Compound	System	Functional	Remark	Shift of the electron barrier (doped less clean) [eV]
Pt in place of W at the interface of WSi2(110) on Si(111)	1.95×10¹⁴ per cm²	DFT-r2SCAN	another sort of site lies lower; a lone dopant may differ; an idealized interface; this method failed its lab check	0.01